Computed values

Calculations on RbGeAs (space group P3m1) (fixed KGeAs cell) with HSE06 yield a calculated band gap of 0.5 eV.
With PBEsol+U, we obtain for AgCr2BiBr8 (space group I422) (remark: not the ground state) a calculated band gap of 1.6 eV.